DFT results

We ran DFT-r2SCAN on tetragonal Ca2MnPd3Sb4 in P-4m2 and found that its ρ × λ (worst axis) is 56.5 ×10⁻¹⁶ Ω m² and its degree of spin polarization of the current is -9 %.

When tetragonal LaIr2Zn9 in I41/amd is calculated with DFT-r2SCAN, the ρ × λ (worst axis) is 20.6 ×10⁻¹⁶ Ω m².

We ran r2SCAN+rVV10 on monoclinic La4BiAsSe2 in P2/m and found that its ρ × λ (worst axis) is 27.2 ×10⁻¹⁶ Ω m².

When hexagonal YNi3ZnB in P6/mmm is calculated with DFT-r2SCAN, the ρ × λ (worst axis) is 19.5 ×10⁻¹⁶ Ω m².